Crystal; Space group; Functional; Remark; E_f [eV atom⁻¹]
monoclinic TaMo₃S₅Se₃; Pm; PBE; doubtful: it includes the strain energy of another functional's geometry; -0.83